Within DFT (r2SCAN), a Si dangling bond (backed by three O) with added O near the interface of SiO2 on Si0.75Ge0.25(110) strained to Si (4.3 Å into the amorphous SiO2 from interface 2) (remark: one site in one model; the site was built around H, so may be tight; a lower structure may be missing; not checked against measurements) is found to have a final-minus-initial energy of the passivation reaction, exchanging atoms with molecular O$_{2}$, at E$_{F}$ = E$_{v}$ + E$_{g}$/2 of Si$_{0.75}$Ge$_{0.25}$ of -3.19 eV and a passivation reaction energy (negative if exothermic) from H2O, releasing H2 (Fermi level at mid-gap of Si0.75Ge0.25) of -0.71 eV.